Simulation summary

formula & symmetry & theory & result \\
\hline
C$_{2}$ReSm$_{2}$ & Pnma & r²SCAN & avg. Bader vol. (Sm) 18.3 Å³; avg. Bader vol. (Re) 22.1 Å³; avg. Bader vol. (C) 14.7 Å³ \\
F$_{4}$Mn & C2/c & r2SCAN+U+rVV10 & avg. Bader vol. (Mn) 6.3 Å³; avg. Bader vol. (F) 12.7 Å³ \\
Ir$_{3}$Ni$_{3}$Zr$_{2}$ & Pmmm & r²SCAN & avg. Bader vol. (Zr) 11.4 Å³; avg. Bader vol. (Ni) 12.2 Å³; avg. Bader vol. (Ir) 18.4 Å³ \\
C12H16N4Na & C2/c & r2SCAN+rVV10 & avg. Bader vol. (Na) 9.2 Å³; avg. Bader vol. (C) 10.0 Å³; avg. Bader vol. (N) 15.6 Å³; avg. Bader vol. (H) 6.3 Å³ \\
Cl$_{6}$InK$_{2}$V & P$\bar{1}$ & r2SCAN+U+rVV10 & avg. Bader vol. (K) 22.4 Å³; avg. Bader vol. (In) 28.2 Å³; avg. Bader vol. (V) 9.5 Å³; avg. Bader vol. (Cl) 31.8 Å³ \\
NbPS$_{6}$ & I4$_{1}$/acd & r2SCAN+rVV10 & avg. Bader vol. (Nb) 11.6 Å³; avg. Bader vol. (P) 10.0 Å³; avg. Bader vol. (S) 27.7 Å³ \\
AgAu$_{2}$Cu & Pmm2 & r²SCAN & avg. Bader vol. (Cu) 12.2 Å³; avg. Bader vol. (Ag) 14.9 Å³; avg. Bader vol. (Au) 18.7 Å³ \\
GeNbZr & I4/mmm & r²SCAN & avg. Bader vol. (Zr) 15.9 Å³; avg. Bader vol. (Nb) 16.7 Å³; avg. Bader vol. (Ge) 23.2 Å³ \\
C$_{8}$H$_{14}$Cl$_{2}$N$_{10}$ & P$\bar{1}$ & r2SCAN+rVV10 & avg. Bader vol. (C) 8.5 Å³; avg. Bader vol. (H) 3.5 Å³; avg. Bader vol. (N) 13.2 Å³; avg. Bader vol. (Cl) 32.0 Å³ \\
ILuO$_{4}$ & Pca2$_{1}$ & r2SCAN+rVV10 & avg. Bader vol. (Lu) 12.0 Å³; avg. Bader vol. (I) 14.7 Å³; avg. Bader vol. (O) 13.4 Å³ \\
Br$_{7}$InNa$_{2}$Pb$_{2}$ & Imm2 & r2SCAN+rVV10 & avg. Bader vol. (Na) 9.8 Å³; avg. Bader vol. (Pb) 24.5 Å³; avg. Bader vol. (In) 39.2 Å³; avg. Bader vol. (Br) 41.5 Å³ \\
Y5Rh15B4 & P4/mmm & r²SCAN & avg. Bader vol. (Y) 13.1 Å³; avg. Bader vol. (Rh) 17.6 Å³; avg. Bader vol. (B) 6.5 Å³ \\
Fr$_{2}$Te$_{4}$U & I4/mmm & r2SCAN+rVV10 & avg. Bader vol. (Fr) 46.8 Å³; avg. Bader vol. (U) 21.0 Å³; avg. Bader vol. (Te) 51.3 Å³ \\
Ni$_{2}$PdTe$_{2}$ & C2/c & r²SCAN & avg. Bader vol. (Ni) 12.9 Å³; avg. Bader vol. (Pd) 16.6 Å³; avg. Bader vol. (Te) 23.6 Å³ \\
As$_{4}$Ca$_{3}$Mn$_{3}$O$_{16}$ & P2$_{1}$/c & r2SCAN+U & avg. Bader vol. (Ca) 12.5 Å³; avg. Bader vol. (Mn) 11.3 Å³; avg. Bader vol. (As) 7.8 Å³; avg. Bader vol. (O) 16.2 Å³ \\
YMgSn2 & I-42m & r²SCAN & avg. Bader vol. (Y) 17.5 Å³; avg. Bader vol. (Mg) 8.0 Å³; avg. Bader vol. (Sn) 37.3 Å³ \\
Ag$_{3}$PdZn$_{6}$ & P2$_{1}$/m & r²SCAN & avg. Bader vol. (Pd) 17.7 Å³; avg. Bader vol. (Ag) 17.5 Å³; avg. Bader vol. (Zn) 13.2 Å³ \\
holmium chromium silicide HoCr$_{2}$Si$_{2}$ & I4/mmm & r²SCAN & avg. Bader vol. (Ho) 16.0 Å³; avg. Bader vol. (Cr) 13.3 Å³; avg. Bader vol. (Si) 20.5 Å³ \\
Ag$_{4}$Ba$_{3}$Ge$_{2}$ & C2/m & r²SCAN & avg. Bader vol. (Ba) 28.9 Å³; avg. Bader vol. (Ag) 28.8 Å³; avg. Bader vol. (Ge) 31.2 Å³ \\
Co$_{3}$Sc & P6$_{3}$/mmc & r²SCAN & avg. Bader vol. (Sc) 10.7 Å³; avg. Bader vol. (Co) 14.1 Å³ \\
Al$_{3}$Au$_{4}$Sr$_{2}$Zn & P$\bar{4}$m2 & r²SCAN & avg. Bader vol. (Sr) 18.8 Å³; avg. Bader vol. (Au) 32.3 Å³; avg. Bader vol. (Zn) 15.9 Å³; avg. Bader vol. (Al) 10.1 Å³ \\
M-type hexaferrite Fe$_{12}$LaO$_{19}$ & - & r2SCAN+U & avg. Bader vol. (La) 18.8 Å³; avg. Bader vol. (Fe) 8.0 Å³; avg. Bader vol. (O) 12.1 Å³ \\
Fe5SiC & Cmc21 & r²SCAN & avg. Bader vol. (Fe) 10.4 Å³; avg. Bader vol. (Si) 12.8 Å³; avg. Bader vol. (C) 8.8 Å³ \\
AuRh$_{3}$Zr$_{2}$ & P$\bar{3}$m1 & r²SCAN & avg. Bader vol. (Zr) 12.5 Å³; avg. Bader vol. (Rh) 18.4 Å³; avg. Bader vol. (Au) 19.6 Å³ \\